monoclinic Y3Sc5N8 (Cm), As incorporated on the N sublattice (site 4 of 8), substituted fraction x = 1/16 by vdW-DF3-opt1 (remark: doubtful: it includes the strain energy of another functional's geometry) => substitution energy 4.31 eV
alpha-tin (Fd-3m), substitutional Li, substituted fraction x = 1/32 by DFT-HSE06 (remark: doubtful: it includes the strain energy of another functional's geometry) => substitution energy 1.71 eV
rhombohedral RuNi3Si4 (R3), neutral Ni-on-Ru antisite, 32-atom cell, μ_i = μ_i(pure element) by optPBE-vdW (remark: doubtful: it includes the strain energy of another functional's geometry) => formation energy 0.70 eV
TiNb3Ga2, slab model of the (010) surface, thickness ≈ 13 Å, indices referred to the ordered cell, In substituted for the outermost Ga by DFT-r2SCAN => density of states within about 0.2 eV of the Fermi level 0.876 states/eV per atom